At the r2SCAN+rVV10 level, half-Heusler ThPtSn shows an enthalpy of formation of -1.16 eV atom⁻¹.